Simulation summary

| Formula | Space group | Case | Method | Remark | Result |
|---|---|---|---|---|---|
| ZnInAsSe | R3m | (11-20) surface, 4.2 Å film | HISS | - | electron affinity 3.22 eV |
| monoclinic AuBiO2 | P2_1/m, No. 11 | (001) face, 11.8 Å thick film | SevenNet-0 (machine-learned potential) | - | surface energy γ 0.18 J/m2 |
| trigonal In2AlP3 | P3m1, No. 156 | - | GGA-PBEsol | - | calculated largest gap near E_F 1.120 eV; calculated E_LUMO − E_HOMO 1.120 eV |
| rhombohedral Ru3RhCo3 | R3m, No. 160 | (11-20) face, 3.9 Å thick film | vdW-DF2 | doubtful: it includes the strain energy of another functional's geometry | surface energy γ 1.96 J/m2 |